compound, space group, functional, remark, highest-frequency Γ mode without LO–TO splitting [1/cm]
Li2BeSi, F-43m, GGA-PBEsol, without LO-TO splitting, 482